PBE+D3(BJ) run on bismuth monotelluride (P-3m1, No. 164), point defect Va_Bi⁰ (site 1 of 3), cell size N_atoms = 36 (remark: doubtful) finished: total spin moment per cell = 0.006 μB, maximum spin magnetic moment on a single atom = 0.001 μB
SCAN run on (110) gallium monoarsenide surface, t_film = 12.2 Å (remark: doubtful: it includes the strain energy of another functional's geometry) finished: surface energy per unit area = 0.72 J m-2 [measured: surface energy 0.86 J/m² (zinc-blende, (110) face)]
DFT (PBEsol) run on orthorhombic tridymite (silicon(IV) oxide) (C222_1, No. 20), point defect As_O (site 2 of 3), 4.17% As substitution finished: total spin moment per cell = 1.004 μB, maximum spin magnetic moment on a single atom = 0.389 μB
DFT (PBEsol) run on AlGaNAs (P3m1, No. 156), point defect Zn_Ga, 11.1% Zn substitution finished: DOS near EF (about ±0.4 eV) = 0.129 states/eV per atom